ZrSrAs2O8 [C2/m, no. 12] by DFT-HSE06 → calculated band gap 5.4 eV